First-principles data

* triclinic Zr2Ba5N6 [P-1]: r²SCAN C44 26.9 GPa, C55 27.9 GPa, C66 22.5 GPa, C14 0.4 GPa, C15 5.4 GPa, C16 -2.5 GPa
* triclinic InZn2F8 [P-1]: r²SCAN+rVV10 C24 -4.5 GPa, C25 1.2 GPa, C26 0.0 GPa, C34 24.3 GPa, C35 3.8 GPa, C36 6.1 GPa
* monoclinic Ga4Mg7Ca3 [C2/m]: r²SCAN C11 80.5 GPa, C12 25.7 GPa, C13 20.3 GPa, C22 85.0 GPa, C23 29.1 GPa, C33 71.4 GPa
* tetragonal Al2PdIr2MnTi2 [P-4m2]: r²SCAN C11 363 GPa, C12 118 GPa, C13 176 GPa, C33 303 GPa, C44 128 GPa, C66 78.3 GPa
* monoclinic Ga2Zr6C [P2_1/c]: r²SCAN C46 1.3 GPa
* orthorhombic Cu2Mg5Sr [Immm]: r²SCAN C44 15.8 GPa, C55 30.1 GPa, C66 34.2 GPa
* monoclinic BiRuSb [P2_1/c]: r²SCAN C46 -0.2 GPa
* CoGe2 [C2/m]: r²SCAN C46 2.8 GPa
* tetragonal La4GeAs2 [I-42d]: r²SCAN+rVV10 C11 112 GPa, C12 36.3 GPa, C13 40.2 GPa, C33 113 GPa, C44 26.7 GPa, C66 26.8 GPa
* orthorhombic Zn5Rh6V [Cmmm]: r²SCAN C44 105 GPa, C55 106 GPa, C66 54.6 GPa
* monoclinic Ni3Sb2Te2 [C2/m]: r²SCAN C11 154 GPa, C12 58.4 GPa, C13 54.8 GPa, C22 162 GPa, C23 67.3 GPa, C33 148 GPa
* monoclinic Ti5ZrC6 [C2/m]: r²SCAN C46 6.4 GPa